a-SiO2-B2O3 (molar ratio 70.1:29.9) by r2SCAN with HSE06's shift (remark: a learned potential made the glass) -> calculated optical gap E_opt from Tauc extrapolation 8.23 eV, index of refraction at 633 nm 1.459
amorphous La50Si28Pb22 oxide by r2SCAN with HSE06's shift (remark: a learned potential made the glass) -> calculated optical gap E_opt from Tauc extrapolation 3.74 eV, index of refraction at 633 nm 2.012
La₀.₉Hf₀.₁O₁.₅₅ glass by r2SCAN with HSE06's shift (remark: a learned potential made the glass) -> calculated optical gap E_opt from Tauc extrapolation 4.96 eV, index of refraction at 633 nm 2.091
Si₀.₂₆Te₀.₅S₀.₂₄ glass by r2SCAN with HSE06's shift (remark: a learned potential made the glass; this method failed a lab check: Tauc gap, between like materials) -> calculated optical gap E_opt from Tauc extrapolation 1.25 eV
Ge₀.₁₁Sb₀.₂₉Se₀.₆ glass by r2SCAN with HSE06's shift (remark: a learned potential made the glass; this method failed a lab check: Tauc gap, between like materials) -> calculated optical gap E_opt from Tauc extrapolation 1.34 eV
zirconium hafnium lanthanum oxynitride glass (Hf/(Zr+Hf+La) = 0.3, La/(Zr+Hf+La) = 0.2, N/(N+O) = 0.15) by r2SCAN with HSE06's shift (remark: a learned potential made the glass) -> calculated optical gap E_opt from Tauc extrapolation 3.99 eV, index of refraction at 633 nm 2.230
amorphous Si55Zr25Ti20 oxide by r2SCAN with HSE06's shift (remark: a learned potential made the glass) -> calculated optical gap E_opt from Tauc extrapolation 4.68 eV, index of refraction at 633 nm 1.792
Si₀.₇₁Al₀.₂₉O₁.₈₆ glass by r2SCAN with HSE06's shift (remark: a learned potential made the glass) -> calculated optical gap E_opt from Tauc extrapolation 6.76 eV, index of refraction at 633 nm 1.508
aluminum silicon yttrium boron oxynitride glass (Si/(Al+Si+Y+B) = 0.38, Y/(Al+Si+Y+B) = 0.12, B/(Al+Si+Y+B) = 0.05, N/(N+O) = 0.15) by r2SCAN with HSE06's shift (remark: a learned potential made the glass) -> calculated optical gap E_opt from Tauc extrapolation 5.52 eV, index of refraction at 633 nm 1.714
Si₀.₇Al₀.₁₅P₀.₁₅O₂ glass by r2SCAN with HSE06's shift (remark: a learned potential made the glass) -> calculated optical gap E_opt from Tauc extrapolation 7.47 eV, index of refraction at 633 nm 1.467
Ta₀.₆₆Ti₀.₁₉Zr₀.₁₅O₂.₃₃ glass by r2SCAN with HSE06's shift (remark: a learned potential made the glass) -> calculated optical gap E_opt from Tauc extrapolation 4.51 eV, index of refraction at 633 nm 2.145
Zn₀.₅Si₀.₂W₀.₂Ge₀.₁O₁.₇ glass by r2SCAN with HSE06's shift (remark: a learned potential made the glass) -> calculated optical gap E_opt from Tauc extrapolation 4.31 eV, index of refraction at 633 nm 1.816
Zn₀.₄₂Ge₀.₃Si₀.₂In₀.₀₈O₁.₅₄ glass by r2SCAN with HSE06's shift (remark: a learned potential made the glass) -> calculated optical gap E_opt from Tauc extrapolation 3.56 eV, index of refraction at 633 nm 1.789
In₀.₁₁Ge₀.₂₅Si₀.₀₅Se₀.₅₉ glass by r2SCAN with HSE06's shift (remark: a learned potential made the glass; this method failed a lab check: Tauc gap, between like materials) -> calculated optical gap E_opt from Tauc extrapolation 1.45 eV
Si₀.₆₉P₀.₁₇Ca₀.₁₄O₁.₉₅ glass by r2SCAN with HSE06's shift (remark: a learned potential made the glass) -> calculated optical gap E_opt from Tauc extrapolation 7.11 eV, index of refraction at 633 nm 1.515
silicon aluminum zirconium oxynitride glass (Al/(Si+Al+Zr) = 0.19, Zr/(Si+Al+Zr) = 0.13, N/(N+O) = 0.6) by r2SCAN with HSE06's shift (remark: a learned potential made the glass) -> calculated optical gap E_opt from Tauc extrapolation 3.76 eV, index of refraction at 633 nm 1.950